Within r2SCAN, InGa3N4 [Cm] (at 600 K) is found to have a lattice thermal conductivity of 34 W/(m K), a k$_L$ (no isotope scattering) of 35 W/(m K), a lattice thermal conductivity at a grain size of 100 nm of 16 W/(m K), a thermal diffusivity due to phonons of 11 mm²/s, an isochoric volumetric heat capacity of 3.05 MJ/(m³ K) and a heat-capacity-weighted anharmonic phonon linewidth as a percentage of frequency of 0.69.

Within r2SCAN+rVV10 and r2SCAN, orthorhombic ytterbium dibromide (YbBr$_2$) [Pbca, No. 61] is found to have an electron Fröhlich parameter α$_e$ of 1.82, a polaron binding energy for electrons of 31 meV, an electron polaron mass of 0.40 m_0 and an effective LO phonon energy ħω_LO of 17 meV.

Sr2InRh3O8 [R3m] (at 300 K) was studied in r2SCAN, where its median group velocity of heat-carrying phonons along the direction of highest thermal conductivity equals 2.1 km s⁻¹ and its median relaxation time τ of the heat carriers in the direction of maximum thermal conductivity equals 2.2 ps.

monoclinic Ag$_3$P$_{11}$ [Cm, No. 8] (at 300 K) was studied in r2SCAN, where its lattice thermal conductivity equals 2.1 W/(m K), its k$_L$ (no isotope scattering) equals 2.1 W/(m K), its lattice thermal conductivity at a grain size of 100 nm equals 1.1 W/(m K), its thermal diffusivity due to phonons equals 1.2 mm²/s, its isochoric volumetric heat capacity equals 1.73 MJ/(m³ K) and its heat-capacity-weighted anharmonic phonon linewidth as a percentage of frequency equals 2.0.